With transition-state theory on PBEsol, we obtain for an individual Sb atom on the (111) surface of Rh (remark: the same calculation in r2SCAN+rVV10 missed its lab check on barriers) a single-path hopping rate in the most favourable direction at 25 °C of 4.8e+08 s⁻¹, a single-path hopping rate in the most favourable direction at 100 °C of 2.6e+09 s⁻¹, a single-path hopping rate in the most favourable direction at 250 °C of 1.7e+10 s⁻¹ and a single-path hopping rate in the most favourable direction at 400 °C of 5e+10 s⁻¹.
With transition-state theory on RPBE with r²SCAN+rVV10's prefactor, we obtain for the Mo monomer on Al(111) with a quarter of the first-layer atoms replaced by Ta (remark: not checked against measurements; the added element's arrangement is assumed) a single-path hopping rate in the most favourable direction at 25 °C of 9.1e-07 s⁻¹, a single-path hopping rate in the most favourable direction at 100 °C of 0.0061 s⁻¹, a single-path hopping rate in the most favourable direction at 250 °C of 140 s⁻¹ and a single-path hopping rate in the most favourable direction at 400 °C of 37000 s⁻¹.
With transition-state theory on r²SCAN+rVV10, we obtain for a single Cu atom adsorbed on the Pt(111) surface at 1/4 ML O coverage (remark: not checked against measurements; the program warned about an electronic state; the added element's arrangement is assumed) a single-path hopping rate in the most favourable direction at 25 °C of 1.8e+08 s⁻¹, a single-path hopping rate in the most favourable direction at 100 °C of 1.2e+09 s⁻¹, a single-path hopping rate in the most favourable direction at 250 °C of 1.1e+10 s⁻¹ and a single-path hopping rate in the most favourable direction at 400 °C of 3.8e+10 s⁻¹.
Calculations on a single Al adatom on W(110) under 3% of biaxial compression with transition-state theory on RPBE with r²SCAN+rVV10's prefactor (remark: not checked against measurements) yield a single-path hopping rate in the most favourable direction at 25 °C of 23000 s⁻¹, a single-path hopping rate in the most favourable direction at 100 °C of 1.1e+06 s⁻¹, a single-path hopping rate in the most favourable direction at 250 °C of 9.4e+07 s⁻¹ and a single-path hopping rate in the most favourable direction at 400 °C of 1.1e+09 s⁻¹.
With transition-state theory on RPBE with r²SCAN+rVV10's prefactor, we obtain for a single Al adatom on Ir(100) (remark: the same calculation in r2SCAN+rVV10 missed its lab check on barriers) a single-path hopping rate in the most favourable direction at 25 °C of 1.8e-05 s⁻¹, a single-path hopping rate in the most favourable direction at 100 °C of 0.064 s⁻¹, a single-path hopping rate in the most favourable direction at 250 °C of 720 s⁻¹ and a single-path hopping rate in the most favourable direction at 400 °C of 130000 s⁻¹.
With transition-state theory on PBEsol with r²SCAN+rVV10's prefactor, we obtain for one Mn adatom on strained Cu(111) (εxx = εyy = +3%) (remark: not checked against measurements; only a scale, as the barrier is under 3 kT) a single-path hopping rate in the most favourable direction at 25 °C of 5e+11 s⁻¹, a single-path hopping rate in the most favourable direction at 100 °C of 6.3e+11 s⁻¹, a single-path hopping rate in the most favourable direction at 250 °C of 8.3e+11 s⁻¹ and a single-path hopping rate in the most favourable direction at 400 °C of 9.6e+11 s⁻¹.
With transition-state theory on PBEsol with r²SCAN+rVV10's prefactor, we obtain for a single Ga adatom on Cl-terminated Si(111) (one Cl per surface Si atom) (remark: the same calculation in r2SCAN+rVV10 missed its lab check on barriers) a single-path hopping rate in the most favourable direction at 25 °C of 2.4e+09 s⁻¹, a single-path hopping rate in the most favourable direction at 100 °C of 8.9e+09 s⁻¹ and a single-path hopping rate in the most favourable direction at 250 °C of 4.1e+10 s⁻¹.
Calculations on the Mo monomer on Ta(110) with a quarter of the first-layer atoms replaced by Mg with transition-state theory on PBEsol with r²SCAN+rVV10's prefactor (remark: not checked against measurements; the adatom is metastable, as it's lower once it enters or rearranges the surface; the added element's arrangement is assumed) yield a single-path hopping rate in the most favourable direction at 25 °C of 1.5e-16 s⁻¹ and a single-path hopping rate in the most favourable direction at 250 °C of 0.00035 s⁻¹.
With transition-state theory on RPBE with r²SCAN+rVV10's prefactor, we obtain for an isolated Ir adatom on Au(111) under 1.5% biaxial compressive strain (remark: not checked against measurements; functionals disagree on its spin; only a scale, as the barrier is under 3 kT) a single-path hopping rate in the most favourable direction at 250 °C of 2.4e+11 s⁻¹ and a single-path hopping rate in the most favourable direction at 400 °C of 3.8e+11 s⁻¹.
Calculations on the Co monomer on Mo(110) with a quarter of the first-layer atoms replaced by Sb with transition-state theory on RPBE with r²SCAN+rVV10's prefactor (remark: not checked against measurements; the adatom is metastable, as it's lower once it enters or rearranges the surface; functionals disagree on its spin; the added element's arrangement is assumed) yield a single-path hopping rate in the most favourable direction at 25 °C of 0.0033 s⁻¹, a single-path hopping rate in the most favourable direction at 100 °C of 3.2 s⁻¹, a single-path hopping rate in the most favourable direction at 250 °C of 7900 s⁻¹ and a single-path hopping rate in the most favourable direction at 400 °C of 600000 s⁻¹.
With transition-state theory on r²SCAN+rVV10 with PBEsol's prefactor, we obtain for a single Ag adatom on Ti(0001) under 1.5% of biaxial compression (remark: not checked against measurements; only a scale, as the barrier is under 3 kT) a single-path hopping rate in the most favourable direction at 25 °C of 5.4e+11 s⁻¹, a single-path hopping rate in the most favourable direction at 100 °C of 6.7e+11 s⁻¹, a single-path hopping rate in the most favourable direction at 250 °C of 8.4e+11 s⁻¹ and a single-path hopping rate in the most favourable direction at 400 °C of 9.5e+11 s⁻¹.